Simulation summary

[RPBE//rev-vdW-DF2] reaction Rh(EtCp)(cod)* → Rh(EtCp)* + cod* on Rh(211), cod: 1,5-cyclooctadiene (remark: this method puts whole depositions too far uphill; an adsorbate's ring lies on the surface, and has nearly left its metal): reaction energy relative to isolated adsorbed species, without coadsorbate interactions = -2.25 eV
[HSE06-D3(BJ)//r2SCAN+rVV10 with a ωB97M-V cluster correction] non-crystalline SiO2 with 4.1 surface OH per nm², reaction O-H* + O-Cu(dmap)* → (O)2Cu* + Hdmap (later ligand exchange; following O-H* + Cu(dmap)2 → O-Cu(dmap)* + Hdmap; the grafted Cu is bonded to one O of the surface; dmap = 1-dimethylamino-2-propoxo), slab model with a 1.45 nm² lateral cell (remark: not checked against measurements; may be largely strain; one patch of a glass that a learned potential made): energy of reaction to the separated products = 2.70 eV, ΔEr to the adsorbed product state, prior to desorption = -0.31 eV, E_des (product) = 3.01 eV
[RPBE//rev-vdW-DF2] loss of SiH3 from adsorbed SiH3CH3, giving CH3* and SiH3*, on Si-terminated NbSi2(10-12) already carrying 3.9 N(CH3)2 per nm², slab area 1.53 × 10⁻¹⁴ cm² per cell (remark: not checked against measurements; an adsorbed state may be short-lived): reaction energy relative to isolated adsorbed species, without coadsorbate interactions = 0.90 eV
[optB88-vdW//rev-vdW-DF2] CH3NCH* → CH3NC* + H* on the Si-terminated Mo5Si3(110) surface (remark: not checked against measurements): reaction energy relative to isolated adsorbed species, without coadsorbate interactions = 0.38 eV
[optB88-vdW//rev-vdW-DF2] the reaction AlH2I* → AlHI* + H* on Al/Cu-terminated θ-CuAl2(101) (remark: this method puts whole depositions too far uphill): reaction energy relative to isolated adsorbed species, without coadsorbate interactions = -0.10 eV
[rev-vdW-DF2 on r2SCAN+rVV10 geometries] amorphous In2O3, reaction In-O + H2S → In-SH + H-O of one molecule with one In-O bond, lowest found in a search over such bonds (remark: the same calculation in r2SCAN+rVV10 missed its lab check on reaction energies; a learned potential made the glass; the search is unsure in glasses with a metal; includes a lasting rearrangement of the glass): ΔEr with respect to the isolated gas molecule and the empty glass host (exothermic if < 0) = 1.13 eV
[optB88-vdW//rev-vdW-DF2] CH3CH2CH3* → CH3CH2CH2* + H* step on a η2-CuAl(001) slab with Al/Cu termination, Miller indices referred to axes b < c < a (remark: not checked against measurements): reaction energy relative to isolated adsorbed species, without coadsorbate interactions = -0.14 eV
[r2SCAN+rVV10//rev-vdW-DF2] SiClN(CH3)2* dissociation into N(CH3)2* and SiCl* on the Si/Ti-terminated Ti5Si3(0001) surface (remark: not checked against measurements; run without spin, with rev-vdW-DF2's change with spin added; the program warned about an electronic state): reaction energy relative to isolated adsorbed species, without coadsorbate interactions = 0.25 eV
[optB88-vdW//rev-vdW-DF2] C2* decomposition to 2 C* over iridium (100) (remark: not checked against measurements): reaction energy relative to isolated adsorbed species, without coadsorbate interactions = -1.07 eV
[r2SCAN+rVV10//rev-vdW-DF2] reaction Zr(C2H5)CpCl2* + H* → ZrCpCl2* + C2H6* on Al-terminated D023-ZrAl3(110) (remark: this method puts whole depositions too far uphill; a bond is so stretched that an adsorbate may be little more than its pieces): reaction energy relative to isolated adsorbed species, without coadsorbate interactions = -0.65 eV
[optB88-vdW//rev-vdW-DF2] Mo(CO)3(ads) → Mo(CO)2(ads) + CO(ads) on Mo/Si-terminated t-MoSi2(110) (remark: this method puts whole depositions too far uphill): reaction energy relative to isolated adsorbed species, without coadsorbate interactions = -0.56 eV
[RPBE//rev-vdW-DF2] Ni(tmeda)Cl2* + AlCl3* → Ni(tmeda)Cl* + AlCl4* on Al-terminated NiAl(100), tmeda: tetramethylethylenediamine (remark: this method puts whole depositions too far uphill): reaction energy relative to isolated adsorbed species, without coadsorbate interactions = 0.11 eV